Simulation summary

r²SCAN+U+rVV10 shifted to the HSE06 gap gives Tl2NiI2Cl2 (space group Fmmm) a long-wavelength refractive index of 2.21, an electronic contribution to the dielectric constant of 4.87, an optical constant n at 589 nm of 2.43, a Δn (long-wavelength limit) of 0.155, a Δn at 589 nm of 0.428 and a threshold energy for direct absorption of 1 per micrometer of 2.16 eV.
r²SCAN shifted to the HSE06 gap gives Ca4Ce3PuN8 (space group R-3m) a long-wavelength refractive index of 2.77, an electronic contribution to the dielectric constant of 7.70, an optical constant n at 589 nm of 3.23, a Δn (long-wavelength limit) of 0.356, a Δn at 589 nm of 0.582 and a threshold energy for direct absorption of 1 per micrometer of 1.84 eV.